Hf2Se6Zr in P-3m1, #164, +1.2% equibiaxial strain in (0001) by PBE+D3(BJ) → volume 24.7 Å³ per atom
ordered In1.5Ga0.5O3 in R3, #146 by PET-OMAD-S (machine-learned potential) → volume 11.9 Å³ per atom
Ti2AlGaO6 in R3, -1.5% biaxial strain in the (0001) plane by PET-OMat-S (machine-learned potential) → volume 10.0 Å³ per atom
BrPTi in P-6m2, #187, +0.75% equibiaxial strain in (0001) by rVV10 → volume 23.8 Å³ per atom